{"formula": "PbO2(100) surface", "sg": "Pnma", "case": "t_film = 16.3 Å", "xc": "MS-B86bl", "DOS within ~0.2 eV of E_F [states/eV per atom]": 0.145}
{"formula": "ScLaC", "sg": "Pmmn", "case": "Sr substitutional on La (Sr_La), 1 in every 12 substituted", "xc": "HSE", "DOS within ~0.4 eV of E_F [states/eV per atom]": 0.550}
{"formula": "ordered Ba2Si0.5Ge0.5", "sg": "R-3m", "xc": "r²SCAN", "length of lattice vector a [angstrom]": 5.660, "length of lattice vector c [angstrom]": 27.73}
{"formula": "GaAg8", "sg": "I4/mmm", "xc": "r²SCAN", "length of lattice vector a [angstrom]": 8.639, "length of lattice vector c [angstrom]": 4.127, "mass per unit volume [g cm⁻³]": 10.06, "mean distance to the closest neighbouring atom [angstrom]": 2.858, "shortest interatomic distance [angstrom]": 2.849}
{"formula": "AgSrBa2(11-20) surface", "sg": "R3m", "case": "t_film = 6.8 Å", "xc": "GGA-PBEsol", "surface energy γ [J/m²]": 0.4}
{"formula": "CdAg2SiSe2Te2", "sg": "Fmm2", "xc": "SevenNet-0 (machine-learned potential)", "lowest optical phonon frequency at Γ (imaginary shown as negative) [cm-1]": 26.55}
{"formula": "Ta5Nb3C8", "sg": "P4/mmm", "case": "Hf substituting for Ta (site 2 of 2), 1 in 10", "xc": "r²SCAN", "length of lattice vector a [angstrom]": 6.335, "length of lattice vector c [angstrom]": 4.479, "average distance from the impurity site to the 6 nearest atoms [angstrom]": 2.254, "relative change in volume per atom [%]": 0.657}
{"formula": "NiRhRu4(11-20) surface", "sg": "P3m1", "case": "t_film = 6.7 Å", "xc": "HISS", "E_vac − E_F [eV]": 4.5}
{"formula": "Rh3P2", "sg": "C222", "xc": "HSE", "DOS within ~0.4 eV of E_F [states/eV per atom]": 0.337}
{"formula": "CoFeTi2Sb2", "sg": "R3m", "xc": "GGA-PBEsol", "atomic volume [Å^3/atom]": 17}
{"formula": "ZrTaC2", "sg": "R-3m", "xc": "GGA-PBEsol", "DOS within ~0.4 eV of E_F [states/eV per atom]": 0.268}
{"formula": "Co2PtNi2", "case": "(110) film, about 7 Å thick (on the ordered crystal's own axes), with Pd for the outermost Pt", "xc": "GGA-PBEsol", "mean distance to the closest neighbouring atom [angstrom]": 2.384, "height difference Δz between the highest and lowest atoms [angstrom]": 5.811, "distance from a substituted site to the nearest host atom in the film [angstrom]": 2.648}